Simulation summary

formula & symmetry & method & result \\
\hline
NiZr$_{2}$As$_{2}$ & P6$_{3}$/mmc & r2SCAN meta-GGA & rms displacement at 298 K (Zr, c) 0.071 Å; rms displacement at 298 K (Zr, perpendicular to c) 0.079 Å; rms displacement at 298 K (Ni, c) 0.125 Å; rms displacement at 298 K (Ni, perpendicular to c) 0.066 Å; rms displacement at 298 K (As, c) 0.078 Å; rms displacement at 298 K (As, perpendicular to c) 0.065 Å \\
AuCoO$_{2}$ & R$\bar{3}$m & r²SCAN+U & rms displacement at 298 K (Co, c) 0.054 Å; rms displacement at 298 K (Co, perpendicular to c) 0.051 Å; rms displacement at 298 K (Au, c) 0.059 Å; rms displacement at 298 K (Au, perpendicular to c) 0.067 Å; rms displacement at 298 K (O, c) 0.063 Å; rms displacement at 298 K (O, perpendicular to c) 0.063 Å \\
Al$_{2}$GaTe$_{3}$ & C2/m & r²SCAN+rVV10 & rms displacement at 298 K (Ga, a) 0.125 Å; rms displacement at 298 K (Ga, b) 0.123 Å; rms displacement at 298 K (Ga, c) 0.125 Å; rms displacement at 298 K (Al, a) 0.136 Å; rms displacement at 298 K (Al, b) 0.119 Å; rms displacement at 298 K (Al, c) 0.130 Å \\
h-RuScSi & - & r2SCAN meta-GGA & rms displacement at 298 K (Sc, c) 0.064 Å; rms displacement at 298 K (Sc, perpendicular to c) 0.069 Å; rms displacement at 298 K (Ru, c) 0.061 Å; rms displacement at 298 K (Ru, perpendicular to c) 0.053 Å; rms displacement at 298 K (Si, c) 0.076 Å; rms displacement at 298 K (Si, perpendicular to c) 0.065 Å \\
VBa$_{2}$S$_{3}$F$_{2}$ & Pnma & r2SCAN meta-GGA & rms displacement at 298 K (S, a) 0.112 Å; rms displacement at 298 K (S, b) 0.111 Å; rms displacement at 298 K (S, c) 0.127 Å; rms displacement at 298 K (F, a) 0.112 Å; rms displacement at 298 K (F, b) 0.116 Å; rms displacement at 298 K (F, c) 0.116 Å \\
CuLaO$_{3}$ & Pbcm & r2SCAN meta-GGA & rms displacement at 298 K (La, a) 0.068 Å; rms displacement at 298 K (La, b) 0.070 Å; rms displacement at 298 K (La, c) 0.065 Å; rms displacement at 298 K (Cu, a) 0.078 Å; rms displacement at 298 K (Cu, b) 0.065 Å; rms displacement at 298 K (Cu, c) 0.059 Å \\
RbKZn₂Sb₂ & P-3m1, no. 164 & r²SCAN+rVV10 & rms displacement at 298 K (Rb, c) 0.135 Å; rms displacement at 298 K (Rb, perpendicular to c) 0.152 Å; rms displacement at 298 K (K, c) 0.135 Å; rms displacement at 298 K (K, perpendicular to c) 0.149 Å; rms displacement at 298 K (Zn, c) 0.133 Å; rms displacement at 298 K (Zn, perpendicular to c) 0.110 Å \\
Ba$_{2}$Se$_{3}$ & Cmc2$_{1}$ & r²SCAN+rVV10 & rms displacement at 298 K (Ba, a) 0.119 Å; rms displacement at 298 K (Ba, b) 0.163 Å; rms displacement at 298 K (Ba, c) 0.125 Å; rms displacement at 298 K (Se, a) 0.119 Å; rms displacement at 298 K (Se, b) 0.181 Å; rms displacement at 298 K (Se, c) 0.129 Å \\
HgInPSe & R3m & r²SCAN+rVV10 & rms displacement at 298 K (Se, c) 0.113 Å; rms displacement at 298 K (Se, perpendicular to c) 0.149 Å \\
CdNa$_{2}$Cl$_{4}$ & Pbam & r2SCAN meta-GGA & rms displacement at 298 K (Cl, a) 0.136 Å; rms displacement at 298 K (Cl, b) 0.146 Å; rms displacement at 298 K (Cl, c) 0.136 Å \\
BaGe & Cmcm & r2SCAN meta-GGA & rms displacement at 298 K (Ba, a) 0.107 Å; rms displacement at 298 K (Ba, b) 0.114 Å; rms displacement at 298 K (Ba, c) 0.108 Å; rms displacement at 298 K (Ge, a) 0.113 Å; rms displacement at 298 K (Ge, b) 0.112 Å; rms displacement at 298 K (Ge, c) 0.103 Å \\
CuCeCsS$_{3}$ & Cmcm & r²SCAN+rVV10 & rms displacement at 298 K (Cs, a) 0.123 Å; rms displacement at 298 K (Cs, b) 0.120 Å; rms displacement at 298 K (Cs, c) 0.159 Å; rms displacement at 298 K (Ce, a) 0.073 Å; rms displacement at 298 K (Ce, b) 0.108 Å; rms displacement at 298 K (Ce, c) 0.075 Å \\
BaBi2Al4O12 & I4/m & r2SCAN meta-GGA & rms displacement at 298 K (O, c) 0.066 Å; rms displacement at 298 K (O, perpendicular to c) 0.075 Å \\
Ba$_{2}$CoO$_{6}$H$_{6}$ & P2$_{1}$/c & r²SCAN+U & rms displacement at 298 K (Ba, a) 0.108 Å; rms displacement at 298 K (Ba, b) 0.110 Å; rms displacement at 298 K (Ba, c) 0.104 Å; rms displacement at 298 K (Co, a) 0.104 Å; rms displacement at 298 K (Co, b) 0.105 Å; rms displacement at 298 K (Co, c) 0.097 Å \\
FeCaBaF$_{7}$ & P2/c & r²SCAN+U & rms displacement at 298 K (Ba, a) 0.107 Å; rms displacement at 298 K (Ba, b) 0.111 Å; rms displacement at 298 K (Ba, c) 0.095 Å; rms displacement at 298 K (Ca, a) 0.087 Å; rms displacement at 298 K (Ca, b) 0.088 Å; rms displacement at 298 K (Ca, c) 0.091 Å \\
NZP-type RbZr$_{2}$P$_{3}$O$_{12}$ & - & r2SCAN meta-GGA & rms displacement at 298 K (Rb, c) 0.086 Å; rms displacement at 298 K (Rb, perpendicular to c) 0.224 Å; rms displacement at 298 K (Zr, c) 0.060 Å; rms displacement at 298 K (Zr, perpendicular to c) 0.068 Å; rms displacement at 298 K (P, c) 0.070 Å; rms displacement at 298 K (P, perpendicular to c) 0.073 Å \\
Al$_{2}$Ca$_{5}$Sb$_{6}$ & Pbam & r²SCAN+rVV10 & rms displacement at 298 K (Sb, a) 0.101 Å; rms displacement at 298 K (Sb, b) 0.100 Å; rms displacement at 298 K (Sb, c) 0.101 Å \\
FeSiP3O11 & R-3c & r²SCAN+U & rms displacement at 298 K (Fe, c) 0.072 Å; rms displacement at 298 K (Fe, perpendicular to c) 0.075 Å; rms displacement at 298 K (Si, c) 0.071 Å; rms displacement at 298 K (Si, perpendicular to c) 0.074 Å; rms displacement at 298 K (P, c) 0.074 Å; rms displacement at 298 K (P, perpendicular to c) 0.073 Å \\
Mg$_{2}$OS & Pmmn & r2SCAN meta-GGA & rms displacement at 298 K (S, a) 0.078 Å; rms displacement at 298 K (S, b) 0.082 Å; rms displacement at 298 K (S, c) 0.078 Å \\
CaI$_{2}$ & P$\bar{3}$m1 & r²SCAN+rVV10 & rms displacement at 298 K (Ca, c) 0.182 Å; rms displacement at 298 K (Ca, perpendicular to c) 0.136 Å; rms displacement at 298 K (I, c) 0.154 Å; rms displacement at 298 K (I, perpendicular to c) 0.153 Å \\
NaHSO$_{4}$ & P2$_{1}$/c & r2SCAN meta-GGA & rms displacement at 298 K (Na, a) 0.136 Å; rms displacement at 298 K (Na, b) 0.140 Å; rms displacement at 298 K (Na, c) 0.137 Å; rms displacement at 298 K (H, a) 0.183 Å; rms displacement at 298 K (H, b) 0.148 Å; rms displacement at 298 K (H, c) 0.186 Å \\
Sr2Ca3As4 & P21/c & r²SCAN+rVV10 & rms displacement at 298 K (As, a) 0.104 Å; rms displacement at 298 K (As, b) 0.096 Å; rms displacement at 298 K (As, c) 0.096 Å \\
FeYSr$_{3}$O$_{6}$ & R$\bar{3}$c & r²SCAN+U & rms displacement at 298 K (Sr, c) 0.076 Å; rms displacement at 298 K (Sr, perpendicular to c) 0.076 Å; rms displacement at 298 K (Y, c) 0.057 Å; rms displacement at 298 K (Y, perpendicular to c) 0.069 Å; rms displacement at 298 K (Fe, c) 0.060 Å; rms displacement at 298 K (Fe, perpendicular to c) 0.073 Å \\
PdNi$_{2}$F$_{8}$ & C2/m & r²SCAN+U & rms displacement at 298 K (Ni, a) 0.081 Å; rms displacement at 298 K (Ni, b) 0.079 Å; rms displacement at 298 K (Ni, c) 0.080 Å; rms displacement at 298 K (Pd, a) 0.074 Å; rms displacement at 298 K (Pd, b) 0.065 Å; rms displacement at 298 K (Pd, c) 0.079 Å \\